We ran DFT-HSE06 on Hf6CI12 in R-3 and found that its highest vibration at Γ, without the longitudinal shift, in HSE06 is 667 cm⁻¹.
When Ca2Na in P-3m1 is calculated with DFT-r2SCAN, the shear modulus is 7 GPa and the Young's modulus is 18 GPa.
We ran DFT-r2SCAN on SnAu2Tm2 in P42/mnm and found that its formation energy is -0.93 eV per atom.
When a (01-12)-oriented surface of NaTaO3 (sodium tantalate) in R-3c is calculated with DFT-r2SCAN, the surface energy is 1.07 J/m².